First-principles data

Task: estimate the rev-vdW-DF2//r2SCAN+rVV10 result for a neutral Y atom on Ga's site in H-covered (0001) surface of GaN (H on three top atoms in four, 1.05 nm² cell) (remark: r2SCAN+rVV10 missed its lab check; includes a rearrangement of the surface).
Answer: energy change on moving the solute from the fifth atomic layer to a covered top-layer site (negative if favourable) 0.31 eV, surface segregation energy from the fifth atomic layer to a threefold site (negative if favourable) -1.30 eV and segregation energy, E(atomic layer 3) − E(atomic layer 5) 0.00 eV

Q: What does rev-vdW-DF2//r2SCAN+rVV10 give for a neutral As atom on N's site in AlN(000-1) under H coverage (H on three top atoms in four, 1.00 nm² cell) (remark: r2SCAN+rVV10 missed its lab check; includes a rearrangement of the surface)?
A: The segregation energy from the fifth atomic layer to the top atomic layer (a covered site) (negative if favourable) is -1.52 eV, the segregation energy from the fifth atomic layer to the top atomic layer (a threefold site) (negative if favourable) is -2.99 eV and the ΔE$_{seg}$ from layer 5 to layer 3 (negative = favourable) is -0.19 eV.